Formula; Symmetry; Theory; Result
CsCl-type TaMo; -; AM05; electronic density of states near the Fermi level (within about 0.2 eV) 0.595 states/eV per atom
CoAg; P63/mmc; DFT-LDA; "electronic density of states near the Fermi level (within about 0.2 eV) 1.209 states/eV per atom; Fermi-surface average of vF 2.869 10⁵ m/s; spin polarisation near the Fermi level -74.67 %; highest spin magnetic moment among all atomic sites 1.616 Bohr magnetons"